Computed values

* amorphous InGaZnO_x (In/Ga/Zn molar ratio 2/3/1), Ga atom (bonded to 4 O; 2.53 Å from the defect) at interstitial H (charge -1; as H on metal; nearest metals Ga at 1.5 Å, Ga at 2.5 Å, Ga at 2.7 Å, In at 2.9 Å and In at 3.2 Å): r2SCAN meta-GGA (remark: not checked against measurements; a learned potential made the glass; usually not the lowest form at this charge; without the cell's charged background, about 0.2 eV higher per unit of positive charge; with the core hole its sign may differ) initial-state chemical shift of the Ga 1s binding energy from its mean in the defect-free film -0.03 eV, initial-state Ga 1s core-level shift (CLS) from the same atom's binding energy in the pristine structure 0.01 eV
* amorphous Ga2O3, Ga atom (bonded to 5 O; 2.00 Å from the defect) at an O vacancy (charge 0; the missing O was bonded to 4 Ga; nearest metals Ga at 2.0 Å, Ga at 2.1 Å, Ga at 2.3 Å, Ga at 2.3 Å and Ga at 3.1 Å): r2SCAN meta-GGA (remark: not checked against measurements; a learned potential made the glass; with the core hole its sign may differ) initial-state chemical shift of the Ga 1s binding energy from its mean in the defect-free film -0.07 eV, initial-state Ga 1s core-level shift (CLS) from the same atom's binding energy in the pristine structure 0.16 eV